DFT results

According to vdW-DF2, SiF2 adsorbed on bare Cu(111) (coverage 1.14 per nm², intact) has a shortest bond from adsorbate Si to surface Cu of 2.36 Å.